Task: estimate the rev-vdW-DF2 result for the band of the rock of CH3 bonded to Si (mixed with the antisymmetric Si-C stretch of CH3 bonded to Si; the 3rd highest in wavenumber of 3 such; 2 modes per cell) at the reacting site before the step O-SiMe3* + ZrCl4 → O-ZrCl3* + SiMe3Cl (earlier: SiMe3(NMe2) binds at O-H and loses NMe2 as HNMe2) on α-cristobalite SiO2(101) with 4.9 single silanols per nm² (1.6 nm² cell) (remark: not checked against measurements; less sure, as it couples to atoms that were held).
Answer: per-cell infrared absorption intensity for light polarized normal to the surface 0.4 km/mol

Q: What does r2SCAN+rVV10 give for the band of the O-H stretch of hydrogen-bonded OH bonded to Ga and In (one mode per cell) at the reacting site after the step O-ZrCl3* + H2O → O-ZrCl2(OH)* + HCl (earlier: ZrCl4 binds at O-H and loses Cl as HCl) on amorphous InGaZnO4 surface carrying 6.9 × 10¹⁴ OH/cm² (1.2 nm² cell) (remark: not checked against measurements; one small patch, and a learned potential made the glass; other bonds also changed, which the equation doesn't show; the product may have lower forms)?
A: The per-cell infrared absorption intensity for light polarized normal to the surface is 16 km/mol.

Task: estimate the r2SCAN+rVV10 result for the band of the wag of NH2 bonded to Si (the higher in wavenumber of 2 such; one mode per cell) at the reacting site after the step N-H* + HfCl4 → N-HfCl3* + HCl on β-Si3N4(10-10) with 4.5 NH2 and 4.5 NH per nm² (1.3 nm² cell) (remark: not checked against measurements; the product may have lower forms).
Answer: per-cell infrared absorption intensity for light polarized normal to the surface 37 km/mol

Task: estimate the DFT-PBEsol result for the band of the Ge-H stretch of GeH bonded to Ge and two Si (one mode per cell) at the reacting site after the step SiH2* → SiH* + H* (bridging neighbouring atoms of two dimers in one row (Ge and Ge)) on Si(001)-(2×1) with its outermost layer of Ge, otherwise bare (2.4 nm² cell) (remark: not checked against measurements; the product may have lower forms; rough, from few k-points).
Answer: in-plane IR intensity per cell (x + y) 12 km/mol

Task: estimate the DFT-PBEsol result for the band of the Hf-F stretch of F bonded to Hf and Mo (3 modes per cell) at the reacting site after the step O-H* + MoF6 → O-MoF5* + HF on hydroxylated m-HfO2(-111) surface (OH coverage: 2.3 nm⁻² terminal, 2.3 nm⁻² bridging) (1.3 nm² cell) (remark: not checked against measurements; other bonds also changed, which the equation doesn't show; the product may have lower forms; less sure, as it couples to atoms that were held).
Answer: per-cell infrared absorption intensity for light polarized normal to the surface 12 km/mol